Calculated properties

According to PET-OMat-S+D3(BJ) (machine-learned potential), KCaCoH6 (F-43m) has a longitudinal acoustic velocity (polycrystalline average) of 5.214 km/s, a S-wave velocity of the polycrystalline material of 2.894 km/s and a θD^el of 437.8 K. At the PET-OMAD-S+D3(BJ) (machine-learned potential) level, Re2MoS5Se (Cm) shows a lowest ω_opt(Γ) (< 0 if imaginary) of 90.01 cm^-1. At the HSE06 level, SrCaLi2Sn2 (P-3m1) shows an E_form of -0.53 eV per atom. At the SOGGA level, CoCu2Sn2 (P-6m2) shows an E_form of -0.13 eV per atom. At the r2SCAN level, ZrTiMo2N4 (Pmmm) shows a density of electronic states g(E) within roughly 0.2 eV on either side of the Fermi level of 0.579 states/eV per atom. According to HSE06, MgCdSSe (Pmm2) has a calculated band gap of 2.63 eV. At the PBEsol level, TiGe2C3 (P6_3mc) (remark: doubtful: two programs disagree under PBEsol) shows a c-axis lattice thermal conductivity at 300 K of 48.16 W m⁻¹ K⁻¹. According to PBEsol, cesium lead bromide (CsPbBr3) (R-3c) (remark: without LO-TO splitting) has a highest phonon wavenumber at q = 0 (without LO–TO splitting) of 157 cm^-1.